First-principles data

Crystal	Symmetry	System	Method	Remark	Result
orthorhombic zirconium titanium silicide ZrTiSi2	Pmm2, orthorhombic	at 5 GPa	GGA-PBE	doubtful	longest Ti bond length in the first coordination shell 2.910 Å
orthorhombic barium strontium titanium oxide Ba2SrTi3O9	Amm2, orthorhombic	+1.6% biaxial strain in the (001) plane	GGA-PBEsol	-	longest Ti bond length in the first coordination shell 2.134 Å; strain along the (001) plane normal -0.854 %
orthorhombic calcium titanium oxide CaTi2O4	Cmcm, orthorhombic	-1.6% uniaxial strain along [010]	GGA-PBE	-	longest Ti bond length in the first coordination shell 2.120 Å; average strain perpendicular to the loading direction 0.508 %
orthorhombic hafnium titanium silicide HfTiSi4	F222, orthorhombic	-	GGA-PBE	-	longest Ti bond length in the first coordination shell 2.907 Å
monoclinic TiPt3SSe7	Pm, monoclinic	+0.8% uniaxial strain along [010]	r2SCAN+D3(BJ)	-	longest Ti bond length in the first coordination shell 2.725 Å; average strain perpendicular to the loading direction -0.327 %
FeB-type titanium monosilicide	-	-	GGA-PBE	-	longest Ti bond length in the first coordination shell 2.771 Å
orthorhombic hafnium zirconium titanium oxide HfZrTi2O8	C222, orthorhombic	+1.5% biaxial strain in the (001) plane	GGA-PBEsol	-	longest Ti bond length in the first coordination shell 1.981 Å; strain along the (001) plane normal -1.795 %
orthorhombic titanium vanadium oxide TiVO4	Cmmm, orthorhombic	+1.5% uniaxial strain along [001]	GGA-PBE	-	longest Ti bond length in the first coordination shell 2.012 Å; average strain perpendicular to the loading direction -0.511 %
monoclinic Ti2VCN2	C2/m, monoclinic	-0.5% biaxial strain in the (100) plane	GGA-PBEsol	-	longest Ti bond length in the first coordination shell 2.112 Å; strain along the (100) plane normal 0.328 %
BaTiO3	Amm2	-2.4% biaxial strain in the (001) plane	GGA-PBEsol	-	longest Ti bond length in the first coordination shell 2.148 Å; strain along the (001) plane normal 1.420 %
monoclinic titanium palladium silicide TiPdSi2	P21/m, monoclinic	at 9 GPa	GGA-PBEsol	-	longest Ti bond length in the first coordination shell 2.676 Å; (V − V_0)/V_0 -5.291 %
ZrGa2-type TiAl2	-	+0.75% biaxial strain in the (001) plane	GGA-PBEsol	-	longest Ti bond length in the first coordination shell 3.014 Å; strain along the (001) plane normal -0.522 %